{"compound": "Ni2IrSi", "space_group": "#69", "method": "r2SCAN", "3d-projected electron count per Ni site in the occupied bands": 8.8, "EF-referenced center of mass of the occupied Ni 3d partial DOS [eV]": -2.20, "5d-projected electron count per Ir site in the occupied bands": 8.1, "EF-referenced center of mass of the occupied Ir 5d partial DOS [eV]": -3.73, "3p-projected electron count per Si site in the occupied bands": 2.9, "EF-referenced center of mass of the occupied Si 3p partial DOS [eV]": -5.32}
{"compound": "Ti6RhSe2", "space_group": "P-62m", "method": "r2SCAN", "3d-projected electron count per Ti site in the occupied bands": 3.0, "EF-referenced center of mass of the occupied Ti 3d partial DOS [eV]": -1.67, "4d-projected electron count per Rh site in the occupied bands": 8.2, "EF-referenced center of mass of the occupied Rh 4d partial DOS [eV]": -3.68, "4p-projected electron count per Se site in the occupied bands": 4.5, "EF-referenced center of mass of the occupied Se 4p partial DOS [eV]": -5.86}
{"compound": "Ba5SrIn3", "space_group": "#193", "method": "r2SCAN", "5p-projected electron count per Ba site in the occupied bands": 6.0, "EF-referenced center of mass of the occupied Ba 5p partial DOS [eV]": -14.12, "5s-projected electron count per In site in the occupied bands": 1.7, "EF-referenced center of mass of the occupied In 5s partial DOS [eV]": -4.71, "5p-projected electron count per In site in the occupied bands": 3.4, "EF-referenced center of mass of the occupied In 5p partial DOS [eV]": -0.61}
{"compound": "WTeS", "space_group": "F-43m", "method": "r2SCAN", "3p-projected electron count per S site in the occupied bands": 4.3, "EF-referenced center of mass of the occupied S 3p partial DOS [eV]": -4.41}
{"compound": "NaTi3F10", "space_group": "#43", "method": "r²SCAN+U", "3d-projected electron count per Ti site in the occupied bands": 1.9, "titanium 3d band centre (filled states only, valence band top at zero) [eV]": -3.67, "2p-projected electron count per F site in the occupied bands": 5.6, "fluorine 2p band centre (filled states only, valence band top at zero) [eV]": -5.84}
{"compound": "C10H20CuN2O4", "space_group": "#1", "method": "r²SCAN+rVV10", "2p-projected electron count per C site in the occupied bands": 2.7, "carbon 2p band centre (filled states only, valence band top at zero) [eV]": -5.29, "2p-projected electron count per O site in the occupied bands": 4.7, "oxygen 2p band centre (filled states only, valence band top at zero) [eV]": -4.04}
{"compound": "YRh4In", "space_group": "#216", "method": "r2SCAN", "4d-projected electron count per Y site in the occupied bands": 2.1, "EF-referenced center of mass of the occupied Y 4d partial DOS [eV]": -2.45, "4d-projected electron count per Rh site in the occupied bands": 8.3, "EF-referenced center of mass of the occupied Rh 4d partial DOS [eV]": -2.46, "5s-projected electron count per In site in the occupied bands": 1.1, "EF-referenced center of mass of the occupied In 5s partial DOS [eV]": -6.27}
{"compound": "Rb2MnP4O12", "space_group": "#14", "method": "r²SCAN+U", "4p-projected electron count per Rb site in the occupied bands": 6.0, "rubidium 4p band centre (filled states only, valence band top at zero) [eV]": -9.24, "3d-projected electron count per Mn site in the occupied bands": 5.1, "manganese 3d band centre (filled states only, valence band top at zero) [eV]": -1.60, "3p-projected electron count per P site in the occupied bands": 1.1, "phosphorus 3p band centre (filled states only, valence band top at zero) [eV]": -6.49}